Computed values

- m-HfO$_2$, hydrogen-tantalum pair (H$_\text{i}$–Ta$_\text{Hf}$), charge +1, spin 1/2, about C1 symmetry, nucleus: Hf with 7 O at 2.04 to 2.24 Å, 3.37 Å from the atom with the most spin: DFT-HSE06 (remark: this charge is never the stable one) local spin population from Voronoi analysis 0.010 electrons, l = 0 projected spin population in the atom's PAW sphere 0.001 electrons, d-projected spin magnetization within the atom's PAW sphere 0.009 electrons
- monoclinic ZrO$_2$, silicon-silicon pair (SiZr–SiZr), charge -1, spin 1/2, about C1 symmetry, nucleus: Si with 6 O at 1.78 to 1.87 Å, part of the defect, 3.31 Å from the atom with the most spin: r2SCAN on HSE06 geometries (remark: this charge is never the stable one) local spin population from Voronoi analysis 0.014 electrons
- alpha-quartz SiO$_2$, lithium-boron pair (Li$_\text{i}$–B$_\text{Si}$), charge +1, spin 1/2, about C1 symmetry, nucleus: Si with 4 O at 1.59 to 1.67 Å, 1.67 Å from the atom with the most spin: r2SCAN on HSE06 geometries local spin population from Voronoi analysis -0.013 electrons
- diamond-cubic Ge in Fd$\bar{3}$m, cubic, iron interstitial defect (Fe$_\text{i}$), at the measured lattice, charge +1, spin 3/2, about C3v symmetry, nucleus: Ge with 4 Ge at 2.44 to 2.45 Å, 4.73 Å from the atom with the most spin, mean of 3 alike: DFT-HSE06 local spin population from Voronoi analysis 0.004 electrons, l = 0 projected spin population in the atom's PAW sphere 0.001 electrons, p-orbital spin population in the atom's PAW sphere 0.002 electrons
- 3C-SiC, rhodium-for-silicon substitution (RhSi), 3C polytype, charge 0, spin 1/2, about C3v symmetry, nucleus: C with 4 Si at 1.88 to 1.89 Å, 4.78 Å from the atom with the most spin, mean of 3 alike: r2SCAN on HSE06 geometries local spin population from Voronoi analysis 0.012 electrons
- cubic C in Fd$\bar{3}$m, cubic, substitutional zinc (ZnC), charge -1, spin 1/2, about C3v symmetry, nucleus: C with 4 C at 1.53 to 1.55 Å, 2.35 Å from the atom with the most spin, mean of 3 alike: r2SCAN on HSE06 geometries local spin population from Voronoi analysis 0.036 electrons
- alpha-quartz GeO$_2$, hydrogen-fluorine pair (H$_\text{i}$–F$_\text{O}$), charge +1, spin 1/2, about C1 symmetry, nucleus: O with 2 Ge at 1.77 to 1.78 Å, 2.42 Å from the atom with the most spin: r2SCAN on HSE06 geometries (remark: this charge is never the stable one) local spin population from Voronoi analysis 0.114 electrons
- cubic Y$_2$O$_3$, oxygen-hafnium pair (O$_\text{i}$–Hf$_\text{Y}$), charge 0, spin 1/2, on the Y site with 6 O at a mean 2.28 Å, about C1 symmetry, nucleus: Y with 6 O at 2.25 to 2.30 Å, 4.15 Å from the atom with the most spin: DD-PBE0 on HSE06 geometries (remark: this charge is never the stable one) local spin population from Voronoi analysis 0.004 electrons
- tetragonal HfSiO$_4$ in I4$_1$/amd, tetragonal, vacancy-silicon pair (VO–SiHf), charge +1, spin 1/2, about Cs symmetry, nucleus: Hf with 8 O at 2.10 to 2.28 Å, 3.65 Å from the atom with the most spin: DFT-HSE06 (remark: this charge is never the stable one) local spin population from Voronoi analysis 0.011 electrons, l = 0 projected spin population in the atom's PAW sphere 0.001 electrons, p-orbital spin population in the atom's PAW sphere 0.001 electrons, d-projected spin magnetization within the atom's PAW sphere 0.009 electrons
- HfZrO$_4$ in Pc, monoclinic, rhodium-for-hafnium substitution (RhHf), polar orthorhombic phase, Hf and Zr in alternate (001) planes, charge -2, spin 1/2, about C1 symmetry, nucleus: Zr with 7 O at 1.96 to 2.29 Å, 3.49 Å from the atom with the most spin: r2SCAN on HSE06 geometries local spin population from Voronoi analysis 0.005 electrons
- hexagonal La2O3 in P-3m1, F on O's site next to Zr on La's site, charge +1, spin 1/2, on the O site with 6 La at a mean 2.73 Å, about C1 symmetry, nucleus: O with 1 Zr at 2.14 Å and 3 La at 2.31 to 2.37 Å, 2.14 Å from the atom with the most spin: r2SCAN on HSE06 geometries local spin population from Voronoi analysis 0.070 electrons
- zinc-blende SiGe, antimony-phosphorus pair (SbSi–PGe), an ordered alloy, charge +1, spin 1/2, about C3v symmetry, nucleus: Ge with 3 Si at 2.38 to 2.39 Å and 1 Sb at 2.61 Å, 4.43 Å from the atom with the most spin, mean of 3 alike: r2SCAN on HSE06 geometries local spin population from Voronoi analysis 0.041 electrons
- α-Al$_2$O$_3$, vanadium-for-aluminum substitution, charge +1, spin 1/2, about C1 symmetry, nucleus: Al with 6 O at 1.83 to 2.00 Å, 2.83 Å from the atom with the most spin: DFT-HSE06 local spin population from Voronoi analysis 0.003 electrons, l = 0 projected spin population in the atom's PAW sphere 0.001 electrons
- rutile SnO$_2$, rhodium-for-tin substitution (RhSn), charge +1, spin 1, about D2h symmetry, nucleus: Sn with 6 O at 2.06 to 2.08 Å, 5.87 Å from the atom with the most spin, mean of 4 alike: DD-PBE0 on HSE06 geometries local spin population from Voronoi analysis 0.000 electrons
- cubic GaAs, zinc-silicon pair (ZnGa–SiAs), charge -1, spin 1/2, about C3v symmetry, nucleus: As with 4 Ga at 2.45 to 2.48 Å, 3.95 Å from the atom with the most spin, mean of 3 alike: PBEsol on HSE06 geometries local spin population from Voronoi analysis 0.040 electrons
- α-GaN, vacancy-tin pair (VGa–SnGa), charge +1, spin 3/2, about Cs symmetry, nucleus: Sn with 4 N at 1.99 to 2.08 Å, part of the defect, 4.67 Å from the atom with the most spin: DD-PBE0 on HSE06 geometries (remark: the ground state is unsure) local spin population from Voronoi analysis -0.002 electrons